Calculated properties

[r2SCAN] P solute at the Σ3 (112)[1-10] STGB in fcc Ir, substituting for Ir 3.7 Å from the boundary plane, one solute atom per 0.72 nm² (remark: this method missed its lab check): E_seg vs. substitutional solute in bulk Ir (E_seg < 0: segregation favored) = -0.25 eV